DFT results

[HISS] β-Si3N4 [P63/m], Ge_Si defect, total spin moment of 1 μB in the -1 charge state and 0 μB in the -2 charge state (remark: one charge is never the lowest (negative U); it has rearranged away from the named sites; such values missed their lab check): ΔE_rel at q = -1, initial geometry q = -2 = 1.90 eV, ΔE_rel at q = -2, initial geometry q = -1 = 2.89 eV
[r²SCAN] monoclinic HfO2 [P21/c], vanadium on the Hf site, total spin moment of 2 μB in the -1 charge state and 3 μB in the -2 charge state (remark: from an extrapolated curve; such values missed their lab check): ΔE_rel at q = -2, initial geometry q = -1 = 0.98 eV, Huang–Rhys factor in charge state -2, starting from the geometry of charge state -1 = 24